Compound & Case & Theory & Remark & Result \\
\hline
a-Al2O3/a-SiO2 interface with a nearby oxygen vacancy & 3.0 Å into the amorphous SiO2 from interface 2, at a site bonded to 2 Si & HSE06 & one site in one model; a metastable level; this method missed its lab check & +1/0 CTL referenced to the VBM of amorphous Al2O3 2.16 eV; E_c − E(+1/0), amorphous Al2O3 3.28 eV; +1/0 CTL referenced to the VBM of amorphous SiO2 2.65 eV; E_c − E(+1/0), amorphous SiO2 4.82 eV \\
Ga vacancy near the interface of Al2O3 on GaN(0001) & 1.6 Å into the GaN from interface 2, the N face, (000-1), of GaN against Al2O3, at a site bonded to 4 N & HSE06 & one site in one model; the defect moves or rebonds away from this site; this method missed its lab check & +2/-1 CTL referenced to the VBM of amorphous Al2O3 2.92 eV; E_c − E(+2/-1), amorphous Al2O3 2.52 eV \\
As vacancy near the interface of Al2O3 on cation-terminated In0.5Ga0.5As(001) & 7.9 Å into the In0.5Ga0.5As from interface 2, the lower cation-terminated (001) face of In0.5Ga0.5As against Al2O3, at a site bonded to 2 Ga + 2 In & HSE06 & one site in one model; one charge is only metastable; this method missed its lab check & +3/+1 CTL referenced to the VBM of amorphous Al2O3 1.57 eV; E_c − E(+3/+1), amorphous Al2O3 3.86 eV; defect transition level (+2/+1) above E_V of In0.5Ga0.5As -0.60 eV; depth of the (+2/+1) level below the In0.5Ga0.5As conduction band minimum 1.11 eV; +2/+1 CTL referenced to the VBM of amorphous Al2O3 1.29 eV; E_c − E(+2/+1), amorphous Al2O3 4.15 eV \\
a Si dangling bond (backed by two Si and one O) near the interface of Al2O3 on Si(001) & 0.6 Å into the Si from interface 2, the lower (001) face of Si against Al2O3 & HSE06 & one site in one model; this method failed its lab check & 0/-1 CTL referenced to the VBM of amorphous Al2O3 3.93 eV; E_c − E(0/-1), amorphous Al2O3 1.51 eV \\
a-Al2O3/a-In3GaZn2O8 interface with a nearby oxygen vacancy & 6.8 Å into the amorphous In3GaZn2O8 from interface 1, at a site bonded to 1 Ga + 1 In + 2 Zn & HSE06 & one site in one model; one charge is only metastable; the glass itself may hold the carrier; includes a wider rearrangement of the stack; not converged with the cell's size; an unsure charge correction; a lower structure may be missing; this method missed its lab check & +2/0 CTL referenced to the VBM of amorphous Al2O3 2.18 eV; E_c − E(+2/0), amorphous Al2O3 3.26 eV \\
a-Al2O3/a-InGaZn4O7 interface with a nearby oxygen vacancy & 4.1 Å into the amorphous Al2O3 from interface 1, at a site bonded to 3 Al & HSE06 & one site in one model; one charge is only metastable; the defect moves or rebonds away from this site; not converged with the cell's size; a lower structure may be missing; this method missed its lab check & +2/0 CTL referenced to the VBM of amorphous Al2O3 3.89 eV; E_c − E(+2/0), amorphous Al2O3 1.55 eV \\